uncharged aqueous species [Ru(H₂PO₄)₂(OH)(H₂O)₃], octahedral, doublet, ligand bound by 2 phosphoryl O, protonated at phosphoryl O ×4; ligand, in any protonation state: phosphate | B3LYP-D4/C-PCM with no outer waters | r_min(Ru–O_phosphoryl) 2.055 angstrom | longest bond length from Ru to the ligand's phosphoryl O 2.123 angstrom | ruthenium–hydroxide bond length 1.931 angstrom | r_min(Ru–O_water) 2.088 angstrom | greatest ruthenium–oxygen bond length to an aqua ligand 2.114 angstrom